Calculated properties

Within B2GP-PLYP-D3(BJ)//ωB97X-D3(BJ), gaseous ReO2Cl (name: chlorodioxorhenium) is found to have an Eel(S = 1) − Eel(S = 0) of 0.48 eV.